Crystal; Symmetry; Theory; Theoretical E_g^dir − E_g (TASK) [eV]
orthorhombic Hg₃K₂Ge₂Se₈; Aea2; TASK; 0.42